Calculated properties

Within r2SCAN+rVV10, an isolated Ir adatom on graphene under 3% biaxial tensile strain is found to have a nearest-neighbour distance to C at the saddle point for the most facile hop of 2.01 angstrom, an elevation above the unadsorbed surface's outermost atom at the activated state of the easiest hop of 1.89 angstrom, a Bader charge at the saddle point for the most favorable hop of 0.17 e and a Hirshfeld spin moment (absolute value) of the diffusing adatom at the top of the lowest hopping barrier of 0.83 μ_B.
P/TaC(100) (single adatom, bare surface) was studied in r2SCAN+rVV10, where its nearest-neighbor C distance at the lowest-energy site equals 1.79 angstrom, its height h at the preferred adsorption site, above the top atom of the clean surface equals 1.60 angstrom, its Bader charge at the most stable site equals -0.05 e and its absolute value of the Hirshfeld-projected spin moment on the adatom, most stable site equals 0.00 μ_B.